First-principles data

- TiSe2 (titanium(IV) selenide) in P-31m, element: Mg: derived from the filling of voids (a learned potential's choice of filling) Mg intercalation capacity 84 mAh/g